Computed values

the reaction cyclo[C(CH2CH3)CH2CH2CH2CH2]* → cyclo[C(CH2CH3)CH2CH2CH2CH]* + H* on Co/Si-terminated CoSi2(110) by r2SCAN+rVV10//rev-vdW-DF2 (remark: not checked against measurements) => reaction energy for separately adsorbed reactants and products -0.34 eV
the reaction CHCHCHCHCHCH* → 2 CHCHCH* on Ir(100) by optB88-vdW//rev-vdW-DF2 (remark: not checked against measurements) => reaction energy for separately adsorbed reactants and products -0.34 eV
surface step SiIOCH(CH2N(CH3)2)(CH3)* → dmap* + SiI* on the Ni/Si-terminated NiSi(010) surface (axes b < a < c), dmap: 1-dimethylamino-2-propoxide by r2SCAN+rVV10//rev-vdW-DF2 (remark: not checked against measurements) => reaction energy for separately adsorbed reactants and products -0.32 eV
Ge(001) 2×1 surface without co-adsorbates, reaction SiH2Cl* → SiH2* + Cl* (decomposition of an adsorbed fragment; the group's Cl moves to a surface Ge atom that is bonded to its site, and its Si atom bonds to a surface Ge atom that is bonded to its site) at neighbouring atoms of two dimers in one row (Ge-SiH2Cl and Ge-Cl), 2.56 nm² cell by r2SCAN+rVV10 (remark: not checked against measurements; the reference surface relaxed to a lower form) => reaction energy, E(products) − E(reactants) 0.28 eV, reaction energy to the product, at the best site found 0.10 eV
reaction AlH2(iPr-amd)* → AlH(iPr-amd)* + H* on Al-terminated Ni2Al3(10-11), iPr-amd: N,N'-diisopropylacetamidinate by optB88-vdW//rev-vdW-DF2 (remark: this method puts whole depositions too far uphill) => reaction energy for separately adsorbed reactants and products -0.50 eV
surface reaction CH3NH* → CH3N* + H* over η2-CuAl(001) (Al/Cu termination, b < c < a setting) by rev-vdW-DF2 (remark: not checked against measurements) => reaction energy for separately adsorbed reactants and products 0.68 eV
clean GaN(10-10), etch step CF3I(g) → CF3 (on 1 Ga) + I (on 1 Ga), where the CF3 is held only through its F, with no bond from its C to the surface (CF3I breaking its C-I bond), 0.99 nm² cell by HSE06-D3(BJ)//r2SCAN+rVV10 (remark: not checked against measurements; a far lower form of the product probably exists) => energy of reaction (infinitely separated reactants to product) 0.20 eV
surface reaction SiCl2N(CH3)2(a) → SiClN(CH3)2(a) + Cl(a) on the Si termination of HfSi(210) (unit cell axes b < c < a) by optB88-vdW//rev-vdW-DF2 (remark: not checked against measurements) => reaction energy for separately adsorbed reactants and products -0.39 eV
the reaction H2* → 2 H* on Al/Cu-terminated θ-CuAl2(101) by RPBE//rev-vdW-DF2 (remark: not checked against measurements) => reaction energy for separately adsorbed reactants and products -0.34 eV
transfer of one hydrogen atom from HCOOH* to the surface, leaving HCOO*, on Rh(111) initially covered with 1.9 EtCp groups/nm², 1.57 nm² cell by r2SCAN+rVV10//rev-vdW-DF2 (remark: not checked against measurements; the slab's lower magnetic state isn't used) => reaction energy for separately adsorbed reactants and products -0.88 eV
LaAlO3 with an amorphous structure, reaction La-O + HCl → La-Cl + H-O of one molecule with one La-O bond, mean over 3 typical bonds by rev-vdW-DF2 on r2SCAN+rVV10 geometries (remark: the same calculation in r2SCAN+rVV10 missed its lab check on reaction energies; a learned potential made the glass; the search is unsure in glasses with a metal; at some sites the attacked bond doesn't fully break; at some sites it includes a lasting rearrangement of the glass) => ΔE_rxn (vs. free molecule + empty glass, negative = favourable) 0.02 eV
surface reaction Ta(CH3O)5(NH2)(ads) + H(ads) → Ta(CH3O)4(NH2)(ads) + CH3OH(ads) on N-terminated ε-TaN(10-11) by optB88-vdW//rev-vdW-DF2 (remark: this method puts whole depositions too far uphill; a bond is so stretched that an adsorbate may be little more than its pieces) => reaction energy for separately adsorbed reactants and products -0.19 eV